Crystal	Symmetry	System	Method	Remark	Result
Ge–Si oxidation by H<sub>2</sub>O<sub>2</sub>(aq) in SiGe modeled as the GeF<sub>3</sub>-SiH<sub>3</sub> cluster	-	3 further explicit waters, etchant at 1 mol/L, an alternative to the lowest path found, multistep oxidation	r2SCAN-D4/SMD//B3LYP-D4	this method missed its lab check; rough, as a constrained structure stands in for a saddle; ωB97M-V's barriers for Ge and SiGe are far above those from measured etch rates	Gibbs free energy barrier at 25 °C (largest rise from the reactants or any preceding minimum) 30.0 kJ mol⁻¹
isolated neutral Na–Ni atom pair	-	lowest electronic state found, head-on collision, by centre-of-mass energy	scalar-relativistic MP2	not checked against measurements	classical turning point at 3000 eV 0.2776 Å
rutile TiO2 with 1 Al for Ti and 1 F for O in 8 formula units	-	lowest arrangement found, stress-free, space group Cm, the ideal rutile cell's axes a ≤ b, single domain at 0 K and fixed strain	DFT (PBEsol)	the same calculation in r2SCAN+rVV10 missed its lab check; the cell is polar, so this may be a frozen ferroelectric's response; undoped rutile TiO2 comes out much too soft	dielectric constant along c between fields of ±1 MV/cm 144; induced polarization at 1 MV/cm in the stiffer direction along the c axis 11.82 μC/cm²; electrostatic energy density stored under a c-axis field of 1 MV/cm in the stiffer sense 5.36 J/cm³; field-induced polarisation along c at 1 MV/cm, softer sense 13.52 μC/cm²; ESD at 1 MV/cm (along c, softer polarity) 6.32 J/cm³
bare TiN(100) versus amorphous SiO<sub>2</sub> with 4.1 OH per nm²	-	initial uptake of tetrakis(dimethylamido)molybdenum after the inhibitor butanethiol (100 Pa; a full layer wherever it stays), precursor at 10 Pa	transition-state theory on r2SCAN+rVV10 (no better than guessing on published processes)	this method missed its lab check on sticking probabilities; first steps on ideal surfaces, not a film's selectivity; one patch of a glass that a learned potential made; the slab has a lower form; this approach missed its lab check on selectivity; uptake on SiO2 may be too high; uptake on TiN(100) may be too low	log10(rate on TiN(100) / rate on SiO<sub>2</sub>) at 150 °C -77.8; log10(rate on TiN(100) / rate on SiO<sub>2</sub>) at 250 °C -65.0; log10(rate on TiN(100) / rate on SiO<sub>2</sub>) at 350 °C -56.3
short-circuited TaN(111)/Al<sub>0.75</sub>Sc<sub>0.25</sub>N(0001)/TaN(111) capacitor with a wurtzite film and Ta-terminated electrodes	-	8 cation planes thick, ordered alloy with zigzag chains of the rarer cation, rock-salt TaN strained to fit the film, abrupt single-domain model	LDA on r2SCAN+rVV10 geometries	not checked against measurements; an electrode reconstructed	out-of-plane electric field E<sub>film</sub> (negative if opposed to the polarization P) 1.1 MV/cm
N on O's site in amorphous In-Zn oxide (In:Zn = 2:1)	-	at an O site originally bonded to In at 2.05 Å, In at 2.11 Å, In at 2.13 Å	HSE06 hybrid DFT	a learned potential made the glass; not checked against measurements, and a related check on crystals missed; one site in one model	incorporation energy of ½N<sub>2</sub> into the O vacancy (initial charge 0, final charge -1, Fermi energy at the CBM, negative if exothermic) 0.99 eV; incorporation energy of ½N<sub>2</sub> into the O vacancy (initial charge +2, final charge -1, Fermi energy at the CBM, negative if exothermic) 1.32 eV
ZrO2	Pca21	Ni on Zr's site, in the growth that favours it most, with chemical potentials relative to the elements of -1.31 eV for Ni and -8.99 eV for Zr	r2SCAN with HSE06 band edges	not checked against measurements	E<sub>form</sub> (E<sub>F</sub> at midgap) 0.62 eV
Zr-substituted rutile TiO<sub>2</sub> (1 Zr_Ti per 8-f.u. cell)	-	(101) film clamped to the lattice of SnO2, space group P1, the ideal rutile cell's axes, single domain at 0 K and fixed strain	DFT (PBEsol)	the same calculation in r2SCAN+rVV10 missed its lab check; for one orientation of the dopants; the cell is polar, so this may be a frozen ferroelectric's response; undoped rutile TiO2 comes out much too soft	smallest principal value of the zero-frequency dielectric tensor 51.5; second-largest principal static dielectric constant 96.4; largest principal component of the total (electronic + ionic) static dielectric tensor 170
single Ag adatom on free-standing graphene with a divacancy whose reconstruction gives three five-membered and three seven-membered rings	-	-	HSE06+rVV10 on r2SCAN+rVV10 geometries	not checked against measurements	ΔE‡ for passage through the sheet, relative to the landing site 6.39 eV
pristine Mo(110)	-	ethanethiol adsorbed, 1.12 nm² cell	r2SCAN+rVV10	-	change in surface dipole moment per simulation cell upon adsorption (positive when its positive end faces outward) 0.55 e Å; work-function shift on adsorption -0.91 eV; zero-point energy correction to the adsorption energy 0.04 eV; harmonic ΔS of adsorption at 250 °C and 1 bar -174 J/(mol K)
the reaction Al(N(CH3)2)Br2* → Al(N(CH3)2)Br* + Br* on Al-terminated Al3Ti(110)	-	-	harmonic transition-state theory on RPBE//rev-vdW-DF2	-	lg(k<sub>fwd</sub>/s⁻¹) at 200 °C 11.2; lg(k<sub>fwd</sub>/s⁻¹) at 300 °C 11.4; lg(k<sub>fwd</sub>/s⁻¹) at 400 °C 11.6; log10 of the reverse rate coefficient in s⁻¹ per surface site at 300 °C, for unit coverages of the reacting species 10.9; log10 of the probability of reaction per surface impingement from the gas at 300 °C 0.0
amorphous SiO2 with 4.1 OH per nm²	-	reaction O-H* + SiMe3(NHSiMe3) → O-SiMe2(NHSiMe3)* + CH4 (first ligand exchange), 1.45 nm² cell	HSE06-D3(BJ)//r2SCAN+rVV10 with a ωB97M-V cluster correction	not checked against measurements; one patch of a glass that a learned potential made	initial-state adsorption energy ΔE<sub>ads</sub> (negative if energetically favourable) -1.24 eV; overall reaction energy ΔE (isolated reactants → isolated products) -1.97 eV; reaction energy ΔE from non-interacting reactants to adsorbed products, desorption not included -2.22 eV; gaseous product desorption energy 0.26 eV
reaction Ru(tmm)(CO)3* → Ru(CH2C(CH)CH2)(CO)3* + H* on Ru(0001) precovered with 5.0 O per nm²	-	1.59 nm² cell, tmm: trimethylenemethane	RPBE//rev-vdW-DF2	-	E<sub>TS</sub> − E<sub>IS</sub>, with the adsorbed reactant as initial state 0.35 eV; transition-state energy relative to the gas-phase reactant 0.30 eV; change in transition-state energy from the clean surface, with both energies relative to the gas 0.78 eV
β-Si<sub>3</sub>N<sub>4</sub>(0001) with 6.0 OH/nm² and 6.0 NH/nm²	-	reaction O-H* + Ru(EtCp)2 → O-Ru(EtCp)* + EtCpH (Ru(EtCp)2 = bis(ethylcyclopentadienyl)ruthenium) at a full inhibitor layer of (dimethylamino)trimethylsilane (bound by SiMe3(NMe2) + H* → SiC3H9* + C2H7N; 2.0 per nm²), less one molecule per cell,, 1.50 nm² cell, gas at 10 Pa	transition-state theory on ωB97M-V//r2SCAN+rVV10	not checked against measurements; the slab has a lower form; with estimated vibrations	E<sub>a</sub> for desorption of the gaseous product (Arrhenius, 250 °C) 1.48 eV; log10 k in s⁻¹ for the product desorption step at 250 °C 5.4
+2 charged peroxide defect (self-trapped holes) in amorphous indium gallium zinc oxide (In:Ga:Zn = 1:2:1)	-	on atoms within a few Å of an O site at the top of the valence band, originally bonded to Zn at 1.89 Å, Zn at 1.92 Å, Zn at 1.94 Å, Fermi level at the conduction band minimum, against the perfect film	HSE06 hybrid DFT	a learned potential made the glass; not checked against measurements, and a related check on crystals missed; one site in one model; includes a lasting rearrangement of the glass	formation energy in charge state +2 4.07 eV
2×1-reconstructed Si(001) with unrebonded SB steps, otherwise H-terminated	-	reaction Si2H6(g) → Si2H5* + H* (dissociative adsorption) at two neighbouring atoms of a step's edge (bare Si and bare Si), 4.73 nm² cell	r2SCAN+rVV10	-	length of the newly formed Si-Si bond in the product 2.35 Å; d(H-Si) of the new bond, product 1.50 Å
amorphous InGaZnO4 of low density (5.24 g/cm³)	-	Ga atom (bonded to 4 O; 2.19 Å from the defect) at an O vacancy (charge +2; the missing O was bonded to 1 Ga and 2 Zn; nearest metals Zn at 1.9 Å, Zn at 2.0 Å, Ga at 2.2 Å, Zn at 3.3 Å and Ga at 3.5 Å)	LAK on r2SCAN geometries	such values missed their lab check; a learned potential made the glass	⁷¹Ga C_Q 30.5 MHz
interstitial oxygen in amorphous indium gallium oxide (In:Ga = 1:1)	-	at a site where it rests at charge 0 as a peroxide ion, with O bonded to In at 2.24 Å, In at 2.39 Å, In at 2.63 Å, and O bonded to In at 2.13 Å, In at 2.17 Å, Ga at 2.34 Å, Fermi level at the conduction band minimum, against ½O2	HISS	a learned potential made the glass; not checked against measurements, and a related check on crystals missed; one site in one model	formation energy in charge state 0 0.95 eV; formation energy in charge state -2 -1.97 eV
one Ag atom filling a monovacancy 1.5 Å beneath the W(100) surface	-	-	BEEF-vdW on rescaled rev-vdW-DF2 geometries	the same calculation in rev-vdW-DF2 missed its lab check on pure metals	ΔE<sub>sub</sub> (Ag from Ag(s), W to W(s)) 2.01 eV; energy of segregation from the corresponding site 4.6 Å deep to this site (negative if favorable) -0.76 eV
pristine Cu(111)	-	reaction Si(nBu)(OH)3 → Si(nBu)(OH)2* + OH* (Si(nBu)(OH)3 = butyltrihydroxysilane), 0.88 nm² cell, gas at 10 Pa	transition-state theory on r2SCAN+rVV10	this method missed its lab check on sticking probabilities; crowded by its periodic images; the product can fall back, so it assumes a further step that takes 1 s; with estimated vibrations	lg(r<sub>net</sub> / s⁻¹) per site, competing pathways excluded, T = 150 °C -10.6; lg(r<sub>net</sub> / s⁻¹) per site, competing pathways excluded, T = 250 °C -11.4; lg(r<sub>net</sub> / s⁻¹) per site, competing pathways excluded, T = 350 °C -12.0; lg(r<sub>net</sub> / s⁻¹) per site, competing pathways excluded, T = 450 °C -12.4
nitrided SiO<sub>2</sub> layer on the basal faces of 4H-SiC	-	O vacancy (charge 0; 5.4 Å into the amorphous SiO2 from the interface at the Si face (0001) of 4H-SiC; nearest its centre are Si at 1.3 Å, Si at 1.4 Å and O at 2.3 Å) in a stack	PBEsol on HSE06 geometries	atoms' shifts narrowly missed their lab check; one small model of the interface	initial-state Si 2p binding energy shift due to the defect, for a single atom 1.3 Å from the defect centre -0.06 eV; initial-state Si 2p binding energy shift due to the defect, for a single atom 1.4 Å from the defect centre -0.04 eV; initial-state O 1s binding energy shift due to the defect, for a single atom 2.3 Å from the defect centre 0.06 eV; initial-state O 1s binding energy shift due to the defect, for a single atom 2.4 Å from the defect centre 0.09 eV; defect-induced ΔE<sub>B</sub>(O 1s) (initial state, averaged over 3 atoms 2.5 Å from the defect center) -0.01 eV; initial-state O 1s binding energy shift due to the defect, for a single atom 2.6 Å from the defect centre -0.08 eV
aqueous [Fe(C<sub>3</sub>H<sub>4</sub>N<sub>2</sub>)(OH)(H<sub>2</sub>O)<sub>4</sub>]⁺ ion	-	octahedral, quintet, ligand bound by 1 ring N, protonated at ring N; ligand, in any protonation state: imidazole	B3LYP-D4/C-PCM with 12 explicit outer waters	-	mean coordination bond length ⟨Fe–N(ring)⟩ 2.155 Å; d<sub>avg</sub>(Fe–OH) 2.020 Å; average iron–water bond length 2.239 Å; hydrogen-bond number N<sub>HB</sub> (donor: solute, acceptor: outer waters) 7; H-bond count with outer waters (solute as acceptor) 4
HfSiO<sub>4</sub>	I4<sub>1</sub>/amd	Si<sub>Hf</sub> defect, charge -2, atom: O with 2 Si at 1.63 to 1.91 Å and 1 Hf at 2.22 Å, 1.9 Å from the defect	HSE06 ΔSCF on r2SCAN geometries	such values missed their lab check	O 1s core-level shift (CLS) referenced to the ideal bulk crystal -0.61 eV
the gas-phase ion-pair formation e⁻ + P(NMe2)3 → P(NMe2)2⁺ + NMe2⁻ + e⁻	-	-	ωB97M-V//ωB97X-D3(BJ)	not checked against measurements	thermodynamic energy threshold E<sub>thr</sub> at 0 K 7.93 eV
TaI<sub>3</sub>* → TaI<sub>2</sub>* + I* on the N-terminated ε-TaN(10-11) surface	-	-	optB88-vdW//rev-vdW-DF2	this method puts whole depositions too far uphill	reaction energy with each species adsorbed separately -0.18 eV
gaseous Ti(NHMe)(OMe)3	-	-	PBE0-D3(BJ)	-	Ti-N internuclear separation (center-ligand) 1.885 Å; Ti-O internuclear separation (center-ligand) 1.795 Å; intrinsic atomic orbital partial charge on the central titanium 1.47 e; Q<sub>Bader</sub> of the central Ti 2.27 e
Ag	Fm-3m	isolated [111] nanowire with a diameter of 0.47 nm, made, 7 atoms per repeat, 300 K, current along the wire	RPBE on rescaled r2SCAN geometries	not checked against measurements; very sensitive to the Fermi level; run without spin, though it may be magnetic	ballistic conductance at -0.2 eV relative to the Fermi level 1.90 G₀; ballistic conductance at -0.1 eV relative to the Fermi level 1.99 G₀; ballistic conductance at +0.1 eV relative to the Fermi level 0.654 G₀; ballistic conductance at +0.2 eV relative to the Fermi level 0.244 G₀
gas-phase dissociation BCl(NEt2) → B(NEt2) + Cl	-	-	B2GP-PLYP-D3(BJ)//ωB97X-D3(BJ)	not checked against measurements	bond dissociation energy at 0 K 3.79 eV
hydroxylated wurtzite ZnO(0001), with 5.6 bridging OH per nm²	-	reaction O-H* + RuO4 → O-RuO3(OH)*, 1.08 nm² cell, gas at 10 Pa	transition-state theory on rev-vdW-DF2//r2SCAN+rVV10	this method missed its lab check on sticking probabilities; a higher saddle may lie on the way; other bonds change too; the path was followed in a higher electronic state; the polar slab has an unscreened field	log10(k<sub>rev</sub>/s⁻¹) at 250 °C 10.5
*CH<sub>2</sub>C → *CHC + *H over Rh(111)	-	-	harmonic transition-state theory on rev-vdW-DF2	this method missed its lab check on barriers	lg(k<sub>fwd</sub>/s⁻¹) at 200 °C 2.2; lg(k<sub>fwd</sub>/s⁻¹) at 300 °C 4.2; lg(k<sub>fwd</sub>/s⁻¹) at 400 °C 5.6; log10 of the reverse rate coefficient in s⁻¹ per surface site at 300 °C, for unit coverages of the reacting species 5.7
Ge(100)-(2×1):H with one H per dimer atom	-	reaction Ge-H* + SiH3Me → Ge-SiH2Me* + H2 (SiH3Me = methylsilane), 1.28 nm² cell, gas at 10 Pa	transition-state theory on rev-vdW-DF2//r2SCAN+rVV10	not checked against measurements; other bonds change too	log10 k in s⁻¹ for the product desorption step at 250 °C 12.8
Sb_4/GaN(10-10) (clean surface)	-	lowest flat-lying form	r2SCAN+rVV10	-	shortest Sb-Sb bond length in the cluster 2.93 Å; shortest adsorbate–N(surface) distance 2.16 Å; Bader charge transfer from the cluster to the support (positive when the cluster loses electrons) 1.18 e; cluster-projected net spin moment, Hirshfeld scheme 0.0 Bohr magnetons; adhesion energy from a single-point free-cluster reference at the supported geometry (positive if bound) 8.99 eV